DFT results

[PBE0] LuZn₃Hf₃F₂₁ in Cmc2₁, orthorhombic: magnetic moment = 0.00 μB/atom
[r2SCAN+U] Bi₂CoCrO₆ in R3, rhombohedral: bulk modulus = 140 GPa
[DFT (r2SCAN)] lutetium sesquioxide in R3̄c, rhombohedral: density = 9.72 g/cm³, energy above competing phases = 44 meV/atom, cohesive energy = 7.25 eV/atom [measured: Lu2O3 (cubic, Ia-3): density = 9.42 g/cm³ (293 K)]
[DFT (r2SCAN)] K2YO2 in P-3m1: shear modulus = 14 GPa, Young's modulus = 38 GPa
[DFT (r2SCAN)] Y₂Sc₂Te₂Se₃S₂(012̄) slab in P1̄, triclinic: surface energy = 0.35 J/m2
[hybrid DFT (HSE06)] NaIn3S5 in Pbam: calculated least direct gap = 2.27 eV
[DFT (r2SCAN)] SmHfZr₄GeNbO₁₆ in P1, triclinic: bulk modulus = 183 GPa
[DFT (r2SCAN)] metaboric acid in P2₁/c, monoclinic: density = 2.05 g/cm³, energy above competing phases = -11 meV/atom, cohesive energy = 5.56 eV/atom [measured: density = 2.045 g/cm³ (monoclinic, single crystal)]
[r2SCAN+U] LiTl2MoF6 in Fm-3m: bulk modulus = 52 GPa
[hybrid DFT (HSE06)] Zr₇TiNb₈O₂₄N₈ in P1, triclinic: calculated band gap with spin-orbit coupling = 3.00 eV, energy above competing phases = 24 meV/atom
[r2SCAN, for one domain at 0 K] Al₂Ti₃Si₂O₁₃ in P312, trigonal: size of the longitudinal piezoelectric coefficient d along c = 0.0 pC/N
[DFT (r2SCAN)] YPS in Fd3̄m, cubic: magnetic moment = 0.00 μB/atom
[r2SCAN+rVV10] CaY₆Bi₂MgSe₆ in Fm3̄m, cubic: magnetic moment = 0.00 μB/atom
[DFT (r2SCAN)] MgZnAsBr in P3̄m1, trigonal: formation energy = -0.90 eV/atom
[hybrid DFT (HSE06)] Pb₂FeRuO₆ in R3, rhombohedral: calculated least direct gap = 2.05 eV, density = 8.96 g/cm³, energy above competing phases = 58 meV/atom
[hybrid DFT (HSE06)] Zn₃AsP in P4₂/nmc, tetragonal: calculated least direct gap = 0.99 eV, density = 5.07 g/cm³, energy above competing phases = 0 meV/atom